Simulation summary

Task: estimate the binary-encounter-Bethe (BEB) theory on G0W0 levels//ωB97X-D3(BJ) result for gaseous TiCl3(OSiMe3) (name: trichloro(trimethylsiloxo)titanium) (remark: not checked against measurements).
Answer: total cross section for ionization by electron impact at 100 eV 26.6 Å², total cross section for ionization by electron impact at 200 eV 20.9 Å², total cross section for ionization by electron impact at 500 eV 12.2 Å² and total cross section for ionization by electron impact at 1000 eV 7.34 Å²

Task: estimate the binary-encounter-Bethe (BEB) theory on G0W0 levels//ωB97X-D3(BJ) result for gaseous WO2I2 (name: diiododioxotungsten) (remark: not checked against measurements).
Answer: total cross section for ionization by electron impact at 100 eV 16.5 Å², total cross section for ionization by electron impact at 200 eV 12.9 Å², total cross section for ionization by electron impact at 500 eV 7.49 Å² and total cross section for ionization by electron impact at 1000 eV 4.53 Å²

Task: estimate the binary-encounter-Bethe (BEB) theory on G0W0 levels//ωB97X-D3(BJ) result for gaseous TiF4(PH3) (name: tetrafluoro(phosphine)titanium) (remark: not checked against measurements).
Answer: total cross section for ionization by electron impact at 100 eV 12.2 Å², total cross section for ionization by electron impact at 200 eV 10.7 Å², total cross section for ionization by electron impact at 500 eV 6.83 Å² and total cross section for ionization by electron impact at 1000 eV 4.29 Å²

Q: What does binary-encounter-Bethe (BEB) theory on G0W0 levels//ωB97X-D3(BJ) give for gaseous Ta(CF3)Cl4 (name: tetrachloro(trifluoromethyl)tantalum) (remark: not checked against measurements)?
A: The total cross section for ionization by electron impact at 100 eV is 21.5 Å², the total cross section for ionization by electron impact at 200 eV is 17.6 Å², the total cross section for ionization by electron impact at 500 eV is 10.7 Å² and the total cross section for ionization by electron impact at 1000 eV is 6.55 Å².

Task: estimate the binary-encounter-Bethe (BEB) theory on G0W0 levels//ωB97X-D3(BJ) result for gaseous AcOH (name: acetic acid) (remark: not checked against measurements).
Answer: total cross section for ionization by electron impact at 100 eV 8.01 Å², total cross section for ionization by electron impact at 200 eV 6.75 Å², total cross section for ionization by electron impact at 500 eV 4.15 Å² and total cross section for ionization by electron impact at 1000 eV 2.56 Å²

Task: estimate the binary-encounter-Bethe (BEB) theory on G0W0 levels//ωB97X-D3(BJ) result for gaseous c-C5F8 (name: octafluorocyclopentene) (remark: not checked against measurements).
Answer: total cross section for ionization by electron impact at 100 eV 16.2 Å², total cross section for ionization by electron impact at 200 eV 15.0 Å², total cross section for ionization by electron impact at 500 eV 9.97 Å² and total cross section for ionization by electron impact at 1000 eV 6.37 Å²

Q: What does binary-encounter-Bethe (BEB) theory on G0W0 levels//ωB97X-D3(BJ) give for gaseous MoO2Cl2(OH2) (name: aquadichlorodioxomolybdenum) (remark: not checked against measurements)?
A: The total cross section for ionization by electron impact at 100 eV is 16.0 Å², the total cross section for ionization by electron impact at 200 eV is 13.2 Å², the total cross section for ionization by electron impact at 500 eV is 7.97 Å² and the total cross section for ionization by electron impact at 1000 eV is 4.89 Å².

Task: estimate the binary-encounter-Bethe (BEB) theory on G0W0 levels//ωB97X-D3(BJ) result for gaseous GeCl3(OtBu) (name: (tert-butoxy)trichlorogermane) (remark: not checked against measurements).
Answer: total cross section for ionization by electron impact at 100 eV 24.8 Å², total cross section for ionization by electron impact at 200 eV 19.5 Å², total cross section for ionization by electron impact at 500 eV 11.3 Å² and total cross section for ionization by electron impact at 1000 eV 6.84 Å²